| crystal | space group | functional | remark | ΔH<sub>f</sub> [eV atom⁻¹] |
|---|---|---|---|---|
| TaVSi2As2 | P4mm | r2SCAN-L | doubtful: it includes the strain energy of another functional's geometry | -0.41 |
| W3Nb3Pt2 | Pmm2 | AM05 | doubtful: it includes the strain energy of another functional's geometry | -0.17 |
| Ti<sub>3</sub>NbCN<sub>3</sub> | Amm2, #38 | PET-OMat-S (machine-learned potential) | - | -1.39 |
| Fr3HBr2 | P-3m1 | DFT (PBEsol) | - | -1.23 |
| RuCu | Pm-3m, #221 | MS-B86bl | - | 0.45 |
| V<sub>2</sub>P | I4/mcm, #140 | DFT-LDA | doubtful: it includes the strain energy of another functional's geometry | -0.75 |
| Cs4Au2AsP | Amm2 | vdW-DF-cx | doubtful: it includes the strain energy of another functional's geometry | -0.51 |
| Pd<sub>6</sub>SbTe<sub>2</sub> | I4mm, #107 | DFT-LDA | doubtful: it includes the strain energy of another functional's geometry | -0.35 |
| Ru<sub>4</sub>Co<sub>4</sub>Si<sub>3</sub>Ge | Pm, #6 | HSE06 hybrid DFT | doubtful: it includes the strain energy of another functional's geometry | -0.40 |
| CuYS2 | P-4m2 | DFT-LDA | - | -1.29 |
| La<sub>3</sub>In<sub>2</sub>Ga | P-3m1, #164 | DFT-LDA | doubtful: it includes the strain energy of another functional's geometry | -0.50 |
| ZnGa<sub>2</sub>GeO<sub>6</sub> | P-6m2, #187 | r2SCAN+D3(BJ) | - | -1.72 |
| Ti2Ni4InGa | P4/mmm | r2SCAN meta-GGA | - | -0.31 |
| ordered In<sub>4.5</sub>Ga<sub>0.5</sub>Pb | P4/mmm, #123 | DFT (PBEsol) | - | 0.02 |
| Mg<sub>6</sub>S<sub>2</sub>Se<sub>3</sub>Te | Pm, #6 | DFT (PBEsol) | - | -1.19 |
| LaNi<sub>4</sub>Ga<sub>2</sub>Al | R-3m, #166 | r2SCAN meta-GGA | - | -0.50 |
| HfSe3 | Cmcm | rev-vdW-DF2 | - | -1.03 |
| WMo<sub>3</sub>S<sub>7</sub>Se | P3m1, #156 | rVV10 | - | -0.90 |
| Sc<sub>2</sub>InS | R-3m, #166 | MS2 | doubtful: it includes the strain energy of another functional's geometry | -1.26 |
| Mg<sub>2</sub>Zn<sub>2</sub>SeTe<sub>3</sub> | P-4m2, #115 | HSE06 hybrid DFT | - | -0.85 |
| Cd<sub>3</sub>MnS<sub>3</sub>Se | Amm2, #38 | DFT (PBEsol) | - | -0.54 |
| FeB<sub>2</sub> | Pmmn, #59 | DFT (PBEsol) | - | -0.33 |
| Cd<sub>3</sub>MgS<sub>2</sub>Se<sub>2</sub> | Cmmm, #65 | r2SCAN meta-GGA | - | -0.87 |
| Cd<sub>4</sub>SSe<sub>2</sub>Te | I-4m2, #119 | DFT (PBEsol) | - | -0.39 |